Calculated properties

At the rev-vdW-DF2 level, the band of the bend of OH bonded to Hf and Si (the lower in wavenumber of 2 such; one mode per cell) at the reacting site after the step (O)2HfCl2* + H2O → (O)2HfCl(OH)* + HCl (earlier: HfCl4 binds at O-H and loses Cl as HCl, then the grafted group loses Cl as HCl to another O-H) on amorphous SiO2 slab bearing 4.1 OH per square nanometer of surface (supercell cross-section 1.5 nm²) (remark: not checked against measurements; one small patch, and a learned potential made the glass; the product may have lower forms; less sure, as it couples to atoms that were held) shows an IR intensity per cell with the field normal to the surface of 10 km/mol.